Calculated properties

[HISS] trigonal CsNaPH(11-20) in P3m1, #156, 20.3 Å thick film: E_vac − E_VBM = 3.39 eV
[vdW-DF-cx] La4AgAl in P4/mmm, (110) surface, 5.4 Å film: calculated VBM–CBM gap = 0.00 eV